DFT results

At the hybrid DFT (HSE06) level, ScInCr₂O₈ (P3̄m1) shows a volume per atom of 16.7 Å3/atom.